Simulation summary

| Compound | System | Functional | Remark | IR intensity per cell from the dynamic dipole normal to the surface [km/mol] |
|---|---|---|---|---|
| a-SiO2 (4.1 OH/nm²) | band of the O-H stretch of hydrogen-bonded OH bonded to Hf and Si (one mode per cell) at the reacting site before the step O-H* + O-HfCl3* → (O)2HfCl2* + HCl (earlier: HfCl4 binds at O-H and loses Cl as HCl), cell area 1.5 nm² | rev-vdW-DF2 | not checked against measurements; one small patch, and a learned potential made the glass | 98 |
| clean Si(001)-2×1 | band of the scissor of SiH2 bonded to two Si (one mode per cell) at the reacting site after the step SiH2(g) → SiH2* (at the two atoms of one dimer (bare Si and bare Si)), 2.4 nm² cell | rev-vdW-DF2 | not checked against measurements; the product may have lower forms | 58 |
| hydroxylated α-Al2O3(0001) surface with 15.3 bridging OH groups per nm² | band of the bend of OH bonded to two Al (the highest in wavenumber of 3 such; 8 modes per cell) at the reacting site before the step O-H* + HfI4 → O-HfI3* + HI, cell area 1.4 nm² | rev-vdW-DF2 | not checked against measurements | 56 |
| β-Si3N4(0001) with 6.0 NH2 and 6.0 NH per nm² | band of the bend of NH bonded to two Si (the lower in wavenumber of 2 such; 2 modes per cell) at the reacting site before the step N-H* + MoF6 → N-MoF5* + HF, 1.5 nm² cell | DFT (PBEsol) | not checked against measurements | 59 |
| otherwise H-covered 4H-SiC(000-1) with bilayer steps | band of the umbrella of SiH3 bonded to Si (one mode per cell) at the reacting site after the step SiH4(g) → SiH3* + H* (at an atom of a step's edge and the lower terrace's nearest (bare Si and bare C); with very narrow terraces), cell area 2.6 nm² | r2SCAN+rVV10 | not checked against measurements; the product may have lower forms | 51 |
| hydroxylated m-HfO2(-111) with 2.3 terminal and 2.3 bridging OH groups per nm² | band of the bend of OH bonded to two Hf (mixed with the torsion of OH bonded to Hf; the 4th highest in wavenumber of 5 such; one mode per cell) at the reacting site after the step O-H* + HfI4 → O-HfI3* + HI, cell area 1.3 nm² | rev-vdW-DF2 | not checked against measurements; the product may have lower forms | 4.1 |
| hydroxyl-terminated bixbyite In2O3(111) with 3.4 bridging OH groups per square nanometer | band of the Mo-Cl stretch of Cl bonded to Mo (mixed with the skeletal bend at Mo bonded to Cl and three O; one mode per cell) at the reacting site after the step O-H* + MoO2Cl2 → O-MoO2Cl* + HCl, cell area 1.8 nm² | DFT (PBEsol) | not checked against measurements; noisy force constants; the product may have lower forms | 58 |
| (NH2 + H)/AlN(10-10) at full coverage (one NH2 atop each surface Al, one H atop each surface N) | band of the rock of CH3 bonded to N (mixed with the rock of CH3 bonded to C; the 2nd highest in wavenumber of 3 such; 5 modes per cell) at the reacting site after the step N-H* + Hf(NEtMe)4 → N-Hf(NEtMe)3* + HNEtMe, cell area 0.9 nm² | r2SCAN+rVV10 | not checked against measurements; noisy force constants; the product may have lower forms | 7.2 |
| clean Si0.25Ge0.75(001)-2×1 | band of the symmetric Si-H stretch of SiH2 bonded to two Si (one mode per cell) at the reacting site after the step Si2H6(g) → Si2H5* + H* (at the two atoms of one dimer (bare Si and bare Si)), cell area 2.5 nm² | DFT (PBEsol) | not checked against measurements; the product may have lower forms | 18 |
| uncovered (0001) face of ruthenium | band of the C-H stretch of CH3 bonded to Ru and Si (the highest in wavenumber of 3 such; 2 modes per cell) at the reacting site before the step Cl* + SiMe3* → SiMe3Cl (earlier: SiMe3Cl dissociates at its bond to Cl), cell area 1.0 nm² | DFT (PBEsol) | not checked against measurements | 2.9 |
| GaN(10-10), with one F on each top Ga and one H on each top N | band of the Ga-F stretch of F bonded to Ga (6 modes per cell), cell area 1.0 nm² | rev-vdW-DF2 | not checked against measurements | 110 |
| Ge(100)-(2×1), with one OH and one H on each dimer, and every OH on the same side of the row | band of the antisymmetric C-H stretch of CH2 bonded to C and N (2 modes per cell) at the reacting site after the step O-H* + Hf(NEtMe)4 → O-Hf(NEtMe)3* + HNEtMe, 1.3 nm² cell | rev-vdW-DF2 | not checked against measurements; the product may have lower forms | 34 |
| a-Ta2O5 (4.7 OH/nm²) | band of the torsion of OH bonded to Ta (mixed with the Ta-O stretch of OH bonded to Ta; one mode per cell), cell area 1.3 nm² | rev-vdW-DF2 | not checked against measurements; one small patch, and a learned potential made the glass | 34 |
| clean Si0.5Ge0.5(001)-2×1 | band of the Si-H stretch of SiH bonded to two Cl and Si (one mode per cell) at the reacting site after the step SiH2Cl2(g) → SiHCl2* + H* (at the two atoms of one dimer (bare Si and bare Si)), cell area 2.5 nm² | DFT (PBEsol) | not checked against measurements; the product may have lower forms | 1.3 |